| Formula | Symmetry | Theory | Formation energy from the elements [eV/atom] |
|---|---|---|---|
| tetragonal Zn2La2AsSbO2 | P4mm | DFT-PBEsol | -1.8 |
| Au5Pt | P4/mmm | PET-OMAD-S (machine-learned potential) | 0.0 |